Simulation summary

crystal  space group  case  method  result
rhombohedral Re6CuSn3As11  No. 160  element: Sn  a learned potential, harmonic, on a structure that the potential relaxed and DFT didn't  lowest Γ-point optical phonon frequency from a machine-learned potential (negative if imaginary) 44 cm^-1; highest Γ-point phonon frequency without LO-TO splitting (machine-learning potential) 300 cm^-1; lowest phonon frequency at cell-doubling wavevectors from a machine-learning potential (negative if imaginary) 44 cm^-1; largest imaginary phonon frequency from a machine-learning potential (given as negative, 0 if none) 0 cm^-1; phonon ω_max (MLIP) 300 cm^-1; average phonon frequency from a machine-learning interatomic potential 175 cm^-1
tetragonal RbCu6P2  No. 123  -  r²SCAN+rVV10  magnetic moment per atom 0.00 μB per atom